amorphous Si3N4 surface with 4.3 NH2 nm⁻² and 4.3 NH nm⁻², RuO4 adsorbed on a full inhibitor layer of benzenethiol (bound by PhSH + NH2* → C6H5S* + NH3; 3.4 per nm²), less one molecule per cell,, A = 1.16 nm² per cell by r2SCAN+rVV10 (remark: one patch of a glass that a learned potential made; the slab has a lower form) → closest Ru···N contact, Ru of the molecule to N of the surface 2.53 Å, height of the precursor Ru atom above the topmost heavy atom of the undisturbed layer -0.7 Å, q_Bader of the adsorbed molecule -0.21 e